{"formula": "Si interstitial near the SiO₂/Si₃N₄ interface", "case": "2.4 Å into the amorphous Si3N4 from interface 1, bonded to 2 N + 1 O + 1 Si at charge +2, bonded to 2 N + 1 Si at charge -2", "xc": "r²SCAN", "remark": "one site in one model; the glass itself may hold the carrier; includes a wider rearrangement of the stack; the defect moves or rebonds away from this site; its depth differs with its charge; the same calculation in HSE06 missed its lab check", "E(0/-2) − EV, with EV of amorphous Si₃N₄ [eV]": 2.61}